Computed values

[HSE06+SOC] GaAs0.4375P0.5625/In0.5625Al0.4375As0.1875P0.8125 on GaAs(001): electron barrier from the first layer into the second = 0.013 eV, hole barrier from the first layer into the second = 0.366 eV, calculated first layer's gap = 1.711 eV, calculated second layer's gap = 2.090 eV
[a dielectric-dependent hybrid+SOC] PbTiO3/Bi0.5La0.5ScO3 heterojunction, (001) orientation, at the in-plane lattice constant of PbTiO3 (remark: this method failed a lab check: barrier for electrons): electron barrier from the first layer into the second = 1.183 eV
[a dielectric-dependent hybrid+SOC] β-Ga2O3/β-Ga1.25Al0.75O3 heterojunction, (001) orientation, at the in-plane lattice constant of β-Ga1.25Al0.75O3: electron barrier from the first layer into the second = 0.687 eV, calculated first layer's gap = 5.210 eV, calculated second layer's gap = 5.937 eV
[HSE06+SOC] Al0.5In0.5P/Ga0.9375Al0.0625As heterojunction, (001) orientation, at the in-plane lattice constant of GaP0.6875Sb0.3125: electron barrier from the first layer into the second = -0.089 eV, hole barrier from the first layer into the second = -0.729 eV, calculated first layer's gap = 2.201 eV, calculated second layer's gap = 1.383 eV